First-principles data

Task: estimate the LAK on r2SCAN geometries result for an O atom (bonded to 5 Zn at 1.95 to 2.21 Å) in amorphous Ga-Zn-O with Ga:Zn = 1:5 (defect-free quenched configuration #3) (remark: such values missed their lab check; a learned potential made the glass).
Answer: quadrupole coupling C_Q of ¹⁷O 3.18 MHz

Task: estimate the HSE06 on r2SCAN geometries result for an O atom (bonded to 2 In and 1 Ga; 2.51 Å from the defect) at interstitial H (charge -1; as H on metal; nearest metals In at 1.8 Å, In at 2.6 Å, In at 2.9 Å, In at 3.0 Å and In at 3.1 Å) in amorphous 10:1:1 indium-gallium-zinc oxide (remark: such values missed their lab check; a learned potential made the glass; the structure isn't a minimum in HSE06; usually not the lowest form at this charge).
Answer: quadrupole coupling C_Q of ¹⁷O 5.80 MHz

Q: What does LAK on r2SCAN geometries give for an O atom (bonded to 3 Ga; to 2 Ga without the defect; 2.53 Å from the defect) at interstitial H (charge -1; as H on metal; nearest metals Ga at 1.5 Å, In at 2.5 Å, Ga at 2.8 Å, Ga at 2.9 Å and Ga at 3.2 Å) in amorphous In-Ga-O with In:Ga = 1:5 (remark: such values missed their lab check; a learned potential made the glass; usually not the lowest form at this charge)?
A: The quadrupole coupling C_Q of ¹⁷O is 4.95 MHz.

Q: What does LAK on r2SCAN geometries give for an O atom (neighbours Ga at 1.83 Å (which has 4 O), In at 2.14 Å (7 O), In at 2.33 Å (5 O); H at 2.24 Å; 2.24 Å from the defect) at an O vacancy holding one H (charge -1; as H on metal; the missing O was bonded to 2 In and 1 Ga; nearest metals Ga at 1.6 Å, In at 1.9 Å, In at 2.4 Å, In at 3.1 Å and Ga at 3.1 Å) in amorphous In-Ga-O with In:Ga = 2:1 (remark: such values missed their lab check; a learned potential made the glass; metals trap two of the electrons, and in HSE06 such forms are almost never as stable as charge +1)?
A: The quadrupole coupling C_Q of ¹⁷O is 2.98 MHz and the field-gradient asymmetry η is 0.89.

Q: What does HSE06 on r2SCAN geometries give for an O atom (bonded to 4 In; 3.64 Å from the defect) at an O vacancy holding one H (charge -1; as H on metal; the missing O was bonded to 3 In and 1 Ga; nearest metals In at 1.9 Å, In at 2.0 Å, Ga at 2.1 Å, In at 2.7 Å and Ga at 3.7 Å) in amorphous In-Ga oxide (In:Ga = 3:1) (remark: such values missed their lab check; a learned potential made the glass; it may ionize in a larger cell; metals trap two of the electrons, and in HSE06 such forms are almost never as stable as charge +1)?
A: The quadrupole coupling C_Q of ¹⁷O is -2.60 MHz.

Q: What does LAK on r2SCAN geometries give for an O atom (neighbours Ga at 1.85 Å (which has 4 O), Ga at 1.94 Å (5 O), Zn at 2.08 Å (4 O); 2.45 Å from the defect) at interstitial H (charge -1; as H on metal; nearest metals Ga at 1.6 Å, Zn at 1.9 Å, Ga at 3.0 Å, Ga at 3.2 Å and Ga at 3.2 Å) in amorphous Ga-Zn-O with Ga:Zn = 5:1 (remark: such values missed their lab check; a learned potential made the glass; usually not the lowest form at this charge)?
A: The quadrupole coupling C_Q of ¹⁷O is 4.51 MHz and the field-gradient asymmetry η is 0.77.

Q: What does LAK on r2SCAN geometries give for an O atom (bonded to 2 In and 1 Ga at 1.85 to 2.16 Å) in amorphous In-Ga-Zn oxide (In:Ga:Zn = 4:1:1) (defect-free, quenched sample 6) (remark: such values missed their lab check; a learned potential made the glass)?
A: The quadrupole coupling C_Q of ¹⁷O is 4.61 MHz.

Q: What does r2SCAN meta-GGA give for an O atom (bonded to 3 Ga; 3.81 Å from the defect) at an O vacancy (charge +2; the missing O was bonded to 2 Ga; nearest metals Ga at 2.5 Å, Ga at 2.9 Å, Ga at 3.2 Å, Ga at 3.4 Å and Ga at 3.6 Å) in Ga<sub>2</sub>O<sub>3</sub> in the amorphous state (remark: such values missed their lab check; a learned potential made the glass; includes a lasting rearrangement of the glass)?
A: The quadrupole coupling C_Q of ¹⁷O is 6.13 MHz and the field-gradient asymmetry η is 0.18.

Q: What does LAK on r2SCAN geometries give for an O atom (bonded to 2 In, 1 Ga and 1 Zn; to 2 In and 1 Zn without the defect; 3.88 Å from the defect) at an O vacancy holding two H (charge +2; as one H on metal and a hydroxyl; the missing O was bonded to 1 In, 1 Ga and 1 Zn; nearest metals Zn at 1.9 Å, Ga at 2.1 Å, In at 2.9 Å, Ga at 3.3 Å and Ga at 3.3 Å) in amorphous In-Ga-Zn oxide (In:Ga:Zn = 1:2:1) (remark: such values missed their lab check; a learned potential made the glass)?
A: The quadrupole coupling C_Q of ¹⁷O is -2.07 MHz.

Task: estimate the r2SCAN meta-GGA result for an O atom (bonded to 4 Zn; 3.27 Å from the defect) at interstitial H (charge -1; as a hydroxyl; nearest metals Zn at 2.4 Å, Zn at 2.5 Å, Zn at 2.5 Å, Zn at 2.5 Å and In at 3.1 Å) in amorphous In-Zn-O with In:Zn = 1:2 (remark: such values missed their lab check; a learned potential made the glass; it may ionize in a larger cell; metals trap two of the electrons, and in HSE06 such forms are almost never as stable as charge +1; includes a lasting rearrangement of the glass).
Answer: quadrupole coupling C_Q of ¹⁷O -2.11 MHz and field-gradient asymmetry η 0.41

Q: What does HSE06 on r2SCAN geometries give for an O atom (bonded to 4 In; 3.15 Å from the defect) (the lower in coupling of 2 such) at an O vacancy (charge 0; the missing O was bonded to 3 In and 1 Zn; nearest metals In at 2.1 Å, Zn at 2.1 Å, In at 2.1 Å, In at 2.4 Å and In at 3.8 Å) in amorphous In-Zn oxide (In:Zn = 5:1) (remark: such values missed their lab check; a learned potential made the glass; it may ionize in a larger cell)?
A: The quadrupole coupling C_Q of ¹⁷O is -2.55 MHz.

Q: What does HSE06 on r2SCAN geometries give for an O atom (bonded to 2 In, 1 Ga and 1 Zn; 3.22 Å from the defect) at an O vacancy (charge +2; the missing O was bonded to 1 Ga and 3 Zn; nearest metals Zn at 1.7 Å, Zn at 2.4 Å, Ga at 2.4 Å, Zn at 3.0 Å and Ga at 3.3 Å) in amorphous In-Ga-Zn oxide (In:Ga:Zn = 1:1:2) (remark: such values missed their lab check; a learned potential made the glass; includes a lasting rearrangement of the glass; the sign means little, as η is near 1)?
A: The quadrupole coupling C_Q of ¹⁷O is 1.94 MHz.

Q: What does LAK on r2SCAN geometries give for an O atom (bonded to 2 In and 1 Ga at 1.82 to 2.18 Å) in amorphous In-Ga-Zn oxide (In:Ga:Zn = 2:1:2) (defect-free, quenched sample 6) (remark: such values missed their lab check; a learned potential made the glass)?
A: The quadrupole coupling C_Q of ¹⁷O is 4.29 MHz.

Q: What does LAK on r2SCAN geometries give for an O atom (bonded to 4 Zn; 3.88 Å from the defect) at interstitial H (charge +1; as a hydroxyl; nearest metals Zn at 2.3 Å, Zn at 2.3 Å, Zn at 2.6 Å, Zn at 2.6 Å and Zn at 2.7 Å) in amorphous In-Zn-O with In:Zn = 1:5 (remark: such values missed their lab check; a learned potential made the glass)?
A: The quadrupole coupling C_Q of ¹⁷O is -2.05 MHz.

Q: What does LAK on r2SCAN geometries give for an O atom (bonded to 4 In at 2.13 to 2.41 Å) (the lower in coupling of 2 such) in amorphous In-Zn-O with In:Zn = 2:1 (defect-free quenched configuration #7) (remark: such values missed their lab check; a learned potential made the glass)?
A: The quadrupole coupling C_Q of ¹⁷O is 1.07 MHz.

Task: estimate the r2SCAN meta-GGA result for an O atom (bonded to 2 Ga and 1 Zn; 2.85 Å from the defect) at an O vacancy (charge +2; the missing O was bonded to 1 Ga and 2 Zn; nearest metals Zn at 2.3 Å, Zn at 2.6 Å, Ga at 2.9 Å, Zn at 3.1 Å and Zn at 3.1 Å) in amorphous Ga-Zn-O with Ga:Zn = 1:2 (remark: such values missed their lab check; a learned potential made the glass).
Answer: quadrupole coupling C_Q of ¹⁷O 4.26 MHz and field-gradient asymmetry η 0.58

Task: estimate the LAK on r2SCAN geometries result for an O atom (bonded to 1 In and 2 Ga; 2.55 Å from the defect) at an O vacancy with one H 2.1 Å away (charge -1; as H on metal; the missing O was bonded to 2 Ga and 1 Zn; the metals nearest to the vacant site are Ga at 1.4 Å, Ga at 1.4 Å, Zn at 1.9 Å, Ga at 3.8 Å and In at 3.8 Å) in low-density a-InGaZnO<sub>4</sub> (ρ = 5.24 g/cm³) (remark: such values missed their lab check; a learned potential made the glass; metals trap two of the electrons, and in HSE06 such forms are almost never as stable as charge +1).
Answer: quadrupole coupling C_Q of ¹⁷O 4.78 MHz

Task: estimate the HSE06 on r2SCAN geometries result for an O atom (bonded to 3 Ga; 3.54 Å from the defect) at interstitial H (charge -1; as a hydroxyl; nearest metals Zn at 2.3 Å, Ga at 2.4 Å, Ga at 2.5 Å, Zn at 2.6 Å and Ga at 3.3 Å) in amorphous Ga-Zn-O with Ga:Zn = 2:1 (remark: such values missed their lab check; a learned potential made the glass; it may ionize in a larger cell; metals trap two of the electrons).
Answer: quadrupole coupling C_Q of ¹⁷O 5.83 MHz

Task: estimate the LAK on r2SCAN geometries result for an O atom (bonded to 3 In and 1 Ga at 1.94 to 2.50 Å) in amorphous 3:2:1 indium-gallium-zinc oxide (defect-free quenched configuration #5) (remark: such values missed their lab check; a learned potential made the glass).
Answer: quadrupole coupling C_Q of ¹⁷O 3.63 MHz

Task: estimate the HSE06 on r2SCAN geometries result for an O atom (bonded to 4 Zn; 3.29 Å from the defect) at interstitial H (charge -1; as a hydroxyl; nearest metals Zn at 2.3 Å, In at 2.5 Å, Zn at 2.6 Å, In at 2.8 Å and In at 2.8 Å) in amorphous 2:1:3 indium-gallium-zinc oxide (remark: such values missed their lab check; a learned potential made the glass; it may ionize in a larger cell; metals trap two of the electrons, and in HSE06 such forms are almost never as stable as charge +1).
Answer: quadrupole coupling C_Q of ¹⁷O -2.87 MHz

Task: estimate the LAK on r2SCAN geometries result for an O atom (bonded to 2 In and 2 Ga; 2.71 Å from the defect) at an O vacancy holding two H (charge 0; as two H on metals; the missing O was bonded to 2 In and 2 Ga; nearest metals Ga at 2.2 Å, In at 2.3 Å, In at 2.4 Å, Ga at 2.5 Å and In at 3.4 Å) in amorphous 2:3:1 indium-gallium-zinc oxide (remark: such values missed their lab check; a learned potential made the glass; the sign means little, as η is near 1).
Answer: quadrupole coupling C_Q of ¹⁷O -2.69 MHz

Task: estimate the r2SCAN meta-GGA result for an O atom (bonded to 1 Ga and 2 Zn; to 2 Ga and 2 Zn without the defect; 2.98 Å from the defect) at an O vacancy holding two H (charge +2; as one H on metal and a hydroxyl; the missing O was bonded to 2 Ga and 1 Zn; nearest metals Ga at 1.9 Å, Ga at 1.9 Å, Ga at 3.5 Å, Zn at 3.8 Å and Ga at 3.8 Å) in amorphous Ga-Zn-O with Ga:Zn = 1:1 (remark: such values missed their lab check; a learned potential made the glass; includes a lasting rearrangement of the glass).
Answer: quadrupole coupling C_Q of ¹⁷O -4.43 MHz and field-gradient asymmetry η 0.39

Task: estimate the r2SCAN with semicore states result for an O atom (bonded to 4 In at 2.10 to 2.55 Å) in amorphous In-Ga-Zn oxide (In:Ga:Zn = 5:1:3) (defect-free, quenched sample 5) (remark: such values missed their lab check; a learned potential made the glass).
Answer: quadrupole coupling C_Q of ¹⁷O 3.92 MHz

Task: estimate the HSE06 on r2SCAN geometries result for an O atom (bonded to 4 In; 2.60 Å from the defect) at an O vacancy holding one H (charge +1; as H on metal; the missing O was bonded to 4 In; nearest metals In at 2.0 Å, In at 2.1 Å, In at 2.2 Å, In at 2.9 Å and In at 3.5 Å) in amorphous In2O3 (remark: such values missed their lab check; a learned potential made the glass; the sign means little, as η is near 1).
Answer: quadrupole coupling C_Q of ¹⁷O -2.33 MHz

Q: What does LAK on r2SCAN geometries give for an O atom (bonded to 1 Ga and 2 Zn; 3.13 Å from the defect) at an O vacancy (charge +2; the missing O was bonded to 1 Ga and 3 Zn; nearest metals Zn at 2.0 Å, Zn at 2.0 Å, Ga at 2.2 Å, Zn at 2.8 Å and Ga at 3.0 Å) in amorphous 1:3:6 indium-gallium-zinc oxide (remark: such values missed their lab check; a learned potential made the glass; includes a lasting rearrangement of the glass; the sign means little, as η is near 1)?
A: The quadrupole coupling C_Q of ¹⁷O is -5.25 MHz.

Q: What does r2SCAN with semicore states give for an O atom (bonded to 1 In, 1 Ga and 2 Zn at 1.91 to 2.11 Å) in amorphous 1:4:1 indium-gallium-zinc oxide (defect-free quenched configuration #7) (remark: such values missed their lab check; a learned potential made the glass)?
A: The quadrupole coupling C_Q of ¹⁷O is -1.93 MHz.

Q: What does LAK on r2SCAN geometries give for an O atom (bonded to 4 In; 2.95 Å from the defect) at an O vacancy (charge +2; the missing O was bonded to 2 In, 1 Ga and 1 Zn; nearest metals Zn at 2.3 Å, In at 2.5 Å, In at 2.7 Å, Ga at 2.9 Å and In at 3.1 Å) in amorphous 3:1:1 indium-gallium-zinc oxide (remark: such values missed their lab check; a learned potential made the glass)?
A: The quadrupole coupling C_Q of ¹⁷O is 1.82 MHz.

Q: What does LAK on r2SCAN geometries give for an O atom (bonded to 3 In at 2.06 to 2.12 Å) in amorphous In-Ga-O with In:Ga = 1:1 (defect-free quenched configuration #5) (remark: such values missed their lab check; a learned potential made the glass)?
A: The quadrupole coupling C_Q of ¹⁷O is 5.18 MHz.

Q: What does LAK on r2SCAN geometries give for an O atom (bonded to 3 In and 1 Zn; 3.08 Å from the defect) at interstitial H (charge +1; as a hydroxyl; nearest metals Zn at 2.4 Å, Zn at 2.5 Å, In at 2.6 Å, In at 2.9 Å and Zn at 2.9 Å) in amorphous In-Zn-O with In:Zn = 1:3 (remark: such values missed their lab check; a learned potential made the glass; includes a lasting rearrangement of the glass)?
A: The quadrupole coupling C_Q of ¹⁷O is 2.26 MHz.

Task: estimate the r2SCAN meta-GGA result for an O atom (bonded to 2 Ga and 1 Zn; to 3 Ga and 1 Zn without the defect; 3.20 Å from the defect) at an O vacancy with one H 2.5 Å away (charge -1; as H on metal; the missing O was bonded to 2 In, 1 Ga and 1 Zn; the metals nearest to the vacant site are In at 1.8 Å, In at 1.9 Å, Ga at 2.3 Å, Zn at 2.5 Å and Zn at 3.7 Å) in amorphous 1:3:2 indium-gallium-zinc oxide (remark: such values missed their lab check; a learned potential made the glass; metals trap two of the electrons, and in HSE06 such forms are almost never as stable as charge +1).
Answer: quadrupole coupling C_Q of ¹⁷O -4.03 MHz and field-gradient asymmetry η 0.72

Task: estimate the r2SCAN with semicore states result for an O atom (bonded to 2 In and 2 Zn at 1.93 to 2.20 Å) in amorphous In-Ga-Zn oxide (In:Ga:Zn = 2:1:1) (defect-free, quenched sample 8) (remark: such values missed their lab check; a learned potential made the glass; the sign means little, as η is near 1).
Answer: quadrupole coupling C_Q of ¹⁷O -0.64 MHz